Simulation summary

[PBEsol] Hf₄Nb₂Al₃C₃ [No. 15], neutral native Al interstitial, 24-atom cell: electronic density of states near the Fermi level (within about 0.4 eV) = 0.343 states/eV per atom
[PBEsol] Cu₂CdSiS₄ [No. 121], (100) face, 10.8 Å film: EA = 4.94 eV
[rVV10] MnSeTe [No. 156], isolated sheet, 3 layers (remark: doubtful): work function φ = 4.70 eV
[HSE06] V₃PdCu [No. 107], (110) face, 6.4 Å film: theoretical energy gap = 0.00 eV
[PBEsol] RbKAuBr₄ [No. 47]: heat of formation = -1.20 eV atom⁻¹
[r²SCAN+rVV10] MoTe2 [P-6m2], sheet, 4 layers (remark: doubtful): hole effective mass (harmonic mean over directions) = 2.588 m_0
[HSE06] C-type yttria, Y-site Ta (site 1 of 2), 1 in 16 (remark: doubtful: it includes the strain energy of another functional's geometry): substitution energy = 5.45 eV
[mBEEF] Pd₂Sn₃ [No. 194]: heat of formation = -0.55 eV atom⁻¹
[HSE12s] Sc4RhPt2Zn [R-3m], (10-10) surface, 6.6 Å film (remark: doubtful: it includes the strain energy of another functional's geometry): surface energy = 1.56 J m-2
[HSE06] CrRu₂ [No. 12], (100) face, 13.9 Å film: work function φ = 4.36 eV
[PBE0-1/3] 2H-tungsten disulphide [No. 194], S-site Sn, 1 in 16 (remark: doubtful): theoretical widest DOS gap near the Fermi level E_F = 1.317 eV [experiment: undoped WS2 (P63/mmc): band gap 1.32 eV (indirect, bulk)]
[SG4] CaBi₂S₄, neutral S vacancy defect (6-fold site) in a sheet, 28-atom cell (remark: doubtful): VBM depth below vacuum = 5.11 eV